First-principles data

According to r2SCAN + harmonic transition-state theory, a threefold-coordinated Si atom with one dangling bond and three C neighbours, near the interface between SiO2 and 4H-SiC(11-20) (0.8 Å into the 4H-SiC from interface 2, total charge +1, reaction: Si-H → bare Si + H in a nearby bond) (remark: one path at one site in one model; only H's modes are counted, with one too many at the saddle; no tunnelling; the same calculation in HSE06 missed its lab check) has a kinetic isotope effect on the reverse rate constant, kH/kD, at 125 °C of 0.9 and a kinetic isotope effect on the reverse rate constant, kH/kD, at 400 °C of 0.9.